RPBE on r2SCAN geometries predicts that a substitutional zinc impurity at the silicon site in SiTi in #62 (rich limits set by the pure elements or spontaneous vacancies, ignoring other compounds) (remark: not checked against measurements) has a Zn impurity formation energy in the Ti-rich limit, referenced to bulk Zn of -0.36 eV and a Zn impurity formation energy in the Si-rich limit, referenced to bulk Zn of 1.11 eV.
rev-vdW-DF2 predicts that the reaction AlH3(N(CH3)3)* → AlH2(N(CH3)3)* + H* on Ru(0001) precovered with 1.3 hfac per nm² (1.59 nm² cell, hfac: hexafluoroacetylacetonate) (remark: this method missed its lab check on clean surfaces' barriers) has a transition-state level on the energy profile, with the gas-phase reactant as zero of -4.53 eV.
rev-vdW-DF2//r2SCAN+rVV10 gives the etch reaction ScF3(s) + CH3SH(g) → ScF2(SCH3)(g) + HF(g) of bulk ScF3 in Pm-3m (remark: only r2SCAN+rVV10 has a lab check's verdict) a net reaction energy per atom removed of 4.19 eV.
HSE06 hybrid DFT gives a substitutional calcium impurity at the barium site in rhombohedral BaO3Ti in #160 a nearest-neighbour Ca–O distance, charge state +2 of 2.40 Å, an off-center displacement of Ca (charge state +2) of 0.33 Å, a nearest-neighbour Ca–O distance, charge state 0 of 2.44 Å and an off-center displacement of Ca (charge state 0) of 0.29 Å.
HSE06 hybrid DFT gives a lithium interstitial defect in Ge (at the measured lattice, charge +1, Td symmetry, local vibrational mode: the only one, 3-fold degenerate) a harmonic vibrational frequency (64-site supercell, single k-point) of 381 cm⁻¹.
r2SCAN with semicore states gives a Ga atom (bonded to 4 O at 1.79 to 1.89 Å) (the lower in coupling of 2 such) in amorphous indium gallium oxide with an atomic In:Ga ratio of 1:5 (defect-free, quenched sample 6) (remark: such values missed their lab check; a learned potential made the glass) a quadrupole interaction constant C_Q of the ⁷¹Ga nucleus of -22.5 MHz.
ωB97X-D3(BJ) gives the product-side complex on the gas-phase ligand-exchange pathway from W(CH3)3Cl3 + Al(CH3)3 to W(CH3)4Cl2 + Al(CH3)2Cl (singlet) an Al–Cl distance (bond formed in the reaction) of 2.27 Å and an Al-Cl MBO (bond formed on reaction) of 0.66.
LC-ωPBE-D3(BJ)/SMD//B3LYP-D4 gives Si–N bond scission by N(CH3)4⁺/OH⁻ in water for the Si(NH2)2(OH)-N(SiH3)2 cluster model of silicon nitride (3 further explicit waters, etchant at 1 mol/L, its parts already together, associative path) (remark: this method missed its lab check; the change with temperature is unreliable; ωB97M-V's Si-N barriers are far below those from measured etch rates) a log10 of the Eyring rate constant per bond (s⁻¹) at 80 °C and 1 M preassociated etchant of 2.2.
r2SCAN meta-GGA predicts that the 18 Zn atoms in a-In–Ga–Zn–O with cation ratio In:Ga:Zn = 1:2:1 (defect-free, quenched sample 8) (remark: not checked against measurements; a learned potential made the glass) has an average initial-state Zn 1s binding energy shift of the 14 atoms coordinated by 4 O, relative to the average over all Zn atoms of 0.00 eV and an average initial-state Zn 1s binding energy shift of the 3 atoms coordinated by 5 O, relative to the average over all Zn atoms of -0.05 eV.
optB88-vdW//rev-vdW-DF2 predicts that the reaction Ir(MeCp)(chd)* → Ir(chd)* + (MeCp)* on Ir(211) precovered with 7.7 CO per nm² (1.82 nm² cell, chd: 1,3-cyclohexadiene) (remark: the same calculation in rev-vdW-DF2 missed its lab check on clean surfaces' barriers; an adsorbate's ring lies on the surface, and has nearly left its metal) has an ETS − EIS, with the adsorbed reactant as initial state of 0.17 eV.
r2SCAN+rVV10 gives the ligand transfer F* + SiCl2(CH3)2 → Cl* + SiFCl(CH3)2, which hands Cl to a top In atom (originally bonded to 3 O and 3 F) on fluorinated bixbyite In2O3(111) with 3.4 F/nm² (1.78 nm² cell) (remark: not checked against measurements) an energy of the deepest minimum found relative to the separated reactants of -2.00 eV and a ΔE (most strongly bound state found → separated products) of 0.92 eV.
LAK on r2SCAN geometries gives an O atom (bonded to 1 In and 2 Zn; to 2 In and 2 Zn without the defect; 1.58 Å from the defect) at interstitial H (charge +1; as a hydroxyl; nearest metals Zn at 2.3 Å, Zn at 2.4 Å, In at 2.5 Å, In at 2.7 Å and Zn at 2.9 Å) in amorphous indium zinc oxide with an atomic In:Zn ratio of 1:5 (remark: such values missed their lab check; a learned potential made the glass) a ¹⁷O QCC (C_Q) of -2.99 MHz.